Li3PdSi2 [I41/amd] by r²SCAN -> formation energy from the elements -0.47 eV per atom
ThHfO4 [P21/c] by r²SCAN -> formation energy from the elements -3.95 eV per atom